DFT results

[DFT (PBEsol)] LiBi2SbO6 (space group R3) (remark: without LO-TO splitting): maximum zone-center phonon frequency (no LO-TO splitting) = 629 cm-1
[r2SCAN+rVV10] NaAlS2 (space group I-42d) (remark: without LO-TO splitting): maximum zone-center phonon frequency (no LO-TO splitting) = 458 cm-1
[r2SCAN+rVV10] RbB2F7 (space group Pc) (remark: without LO-TO splitting): maximum zone-center phonon frequency (no LO-TO splitting) = 1304 cm-1
[r2SCAN+rVV10] NbO2I (space group P4mm) (remark: without LO-TO splitting): maximum zone-center phonon frequency (no LO-TO splitting) = 483 cm-1
[r2SCAN+rVV10] Li2SeI6 (space group C2/m) (remark: without LO-TO splitting): maximum zone-center phonon frequency (no LO-TO splitting) = 321 cm-1
[r2SCAN meta-GGA] PrLuO3 (space group Pnma) (remark: without LO-TO splitting): maximum zone-center phonon frequency (no LO-TO splitting) = 639 cm-1
[r2SCAN meta-GGA] cesium tetrafluoroborate (CsBF4) (space group I4_1/amd) (remark: without LO-TO splitting): maximum zone-center phonon frequency (no LO-TO splitting) = 1083 cm-1
[r2SCAN meta-GGA] TaRuAs (space group F-43m) (remark: without LO-TO splitting): maximum zone-center phonon frequency (no LO-TO splitting) = 244 cm-1
[r2SCAN meta-GGA] Ra2BaI3F3 (space group Pmmn) (remark: without LO-TO splitting): maximum zone-center phonon frequency (no LO-TO splitting) = 240 cm-1
[r2SCAN meta-GGA] CsRb2LuF6 (space group P2_1/c) (remark: without LO-TO splitting): maximum zone-center phonon frequency (no LO-TO splitting) = 472 cm-1
[r2SCAN meta-GGA] YBiMoO6 (space group Pca2_1) (remark: without LO-TO splitting): maximum zone-center phonon frequency (no LO-TO splitting) = 910 cm-1
[r2SCAN meta-GGA] scheelite-type sodium pertechnetate (remark: without LO-TO splitting): maximum zone-center phonon frequency (no LO-TO splitting) = 941 cm-1
[r2SCAN meta-GGA] Lu3Sc2Ga3O12 (space group Ia-3d) (remark: without LO-TO splitting): maximum zone-center phonon frequency (no LO-TO splitting) = 749 cm-1
[r2SCAN+rVV10] Ga4SiS4 (space group Pa-3) (remark: without LO-TO splitting): maximum zone-center phonon frequency (no LO-TO splitting) = 391 cm-1
[r2SCAN meta-GGA] Ca10V6O25 (space group P-6) (remark: without LO-TO splitting): maximum zone-center phonon frequency (no LO-TO splitting) = 956 cm-1
[r2SCAN+rVV10] NaBiTe2 (space group R-3m) (remark: without LO-TO splitting): maximum zone-center phonon frequency (no LO-TO splitting) = 148 cm-1
[r2SCAN+rVV10] Pb5Bi2O4F8 (space group I4/mmm) (remark: without LO-TO splitting): maximum zone-center phonon frequency (no LO-TO splitting) = 488 cm-1
[r2SCAN meta-GGA] lanthanum dioxymonocyanamide (La2O2(CN2)) (space group Cmce) (remark: without LO-TO splitting): maximum zone-center phonon frequency (no LO-TO splitting) = 2015 cm-1
[r2SCAN+rVV10] sodium stannate (Na2SnO3) (space group C2/m) (remark: without LO-TO splitting): maximum zone-center phonon frequency (no LO-TO splitting) = 570 cm-1
[r2SCAN meta-GGA] Y3GaS6 (space group Cmc2_1) (remark: without LO-TO splitting): maximum zone-center phonon frequency (no LO-TO splitting) = 374 cm-1
[DFT (PBEsol)] alpha-gallium phosphate (space group P3_121) (remark: without LO-TO splitting): maximum zone-center phonon frequency (no LO-TO splitting) = 1158 cm-1
[r2SCAN+rVV10] InAlTe2 (space group Pmn21) (remark: without LO-TO splitting): maximum zone-center phonon frequency (no LO-TO splitting) = 332 cm-1
[r2SCAN+D4] La2MoO6 (space group I-42m) (remark: without LO-TO splitting): maximum zone-center phonon frequency (no LO-TO splitting) = 958 cm-1
[r2SCAN meta-GGA] KLaO2 (space group R-3m) (remark: without LO-TO splitting): maximum zone-center phonon frequency (no LO-TO splitting) = 419 cm-1